Simulation summary

crystal  symmetry  case  theory  remark  result  observed
ZnNi2Ti  Pmmm  -  PBE  -  density of states within about 0.2 eV of the Fermi energy 0.853 states/eV per atom; Fermi velocity averaged over the Fermi surface 3.013 10⁵ m/s; G_VRH 47.44 GPa; Young's modulus E in the Hill approximation 128.4 GPa; Voigt-Reuss-Hill Poisson ratio ν_VRH 0.354; polycrystalline longitudinal elastic wave velocity vl 5.322 km s⁻¹  -
Zn2FeRu  P4/mmm  at 6 GPa  PBEsol  -  density of states within about 0.2 eV of the Fermi energy 0.723 states/eV per atom; Fermi velocity averaged over the Fermi surface 3.767 10⁵ m/s; spin polarization near EF -51.52 %; maximum spin magnetic moment on a single atom 2.567 Bohr magnetons  -
WZr3Si4  Pm  -  PBE  -  density of states within about 0.2 eV of the Fermi energy 0.531 states/eV per atom  -
Al6TaNb  C2/m  -1% biaxial strain in the (001) plane  PBE  -  density of states within about 0.2 eV of the Fermi energy 0.139 states/eV per atom; strain energy per atom 2.926 meV atom⁻¹; average in-plane stress (σxx + σyy)/2 (tensile > 0) -2.889 GPa  -
FePt  Pm-3m  -  PBEsol  not the ground state  density of states within about 0.2 eV of the Fermi energy 1.397 states/eV per atom; Fermi velocity averaged over the Fermi surface 3.155 10⁵ m/s; spin polarization near EF -80.64 %; maximum spin magnetic moment on a single atom 2.938 Bohr magnetons  FePt (chemically ordered): ordered moment 2.8 μB (for Fe, neutron diffraction)
PbGe7  P3m1  -  r2SCAN  -  density of states within about 0.2 eV of the Fermi energy 0.112 states/eV per atom  -
Fe  Fm-3m  -  r2SCAN  doubtful  density of states within about 0.2 eV of the Fermi energy 1.594 states/eV per atom; Fermi velocity averaged over the Fermi surface 3.787 10⁵ m/s  -
MoSi2-type Hf2Cu  I4/mmm  -  LDA+SOC  -  density of states within about 0.2 eV of the Fermi energy 0.527 states/eV per atom; Fermi velocity averaged over the Fermi surface 3.830 10⁵ m/s  -
Si2CGe  Pmn21  -0.75% biaxial strain in the (001) plane  GFN1-xTB (tight binding)  doubtful: it relaxed to a cell whose proportions differ from the given one's by over 8%  density of states within about 0.2 eV of the Fermi energy 0.081 states/eV per atom; strain energy per atom 1.677 meV atom⁻¹; average in-plane stress (σxx + σyy)/2 (tensile > 0) -2.170 GPa  -
ZrTa4C5  C2/m  +2.4% biaxial strain in the (001) plane  r2SCAN  -  density of states within about 0.2 eV of the Fermi energy 0.289 states/eV per atom; average in-plane stress (σxx + σyy)/2 (tensile > 0) 15.23 GPa  -
SrGa2 (strontium digallide)  P6/mmm  +1.6% uniaxial strain along [1-100], other dimensions held  PBE  -  density of states within about 0.2 eV of the Fermi energy 0.457 states/eV per atom; Fermi velocity averaged over the Fermi surface 5.342 10⁵ m/s  -
MoTaSe4  P-6m2  -  r2SCAN  -  density of states within about 0.2 eV of the Fermi energy 0.409 states/eV per atom  -
WVO5  I4mm  -  PBE  -  density of states within about 0.2 eV of the Fermi energy 0.308 states/eV per atom  -
V2RuBiO6  R3  -  PBEsol  not the ground state  density of states within about 0.2 eV of the Fermi energy 0.905 states/eV per atom; maximum spin magnetic moment on a single atom 1.203 Bohr magnetons  -
Al4ZrBaGe4  P2/m  -0.5% biaxial strain in the (001) plane  PBEsol  -  density of states within about 0.2 eV of the Fermi energy 0.424 states/eV per atom  -
MgAu  P63/mmc  -  PBE  -  density of states within about 0.2 eV of the Fermi energy 0.295 states/eV per atom; Fermi velocity averaged over the Fermi surface 10.21 10⁵ m/s  -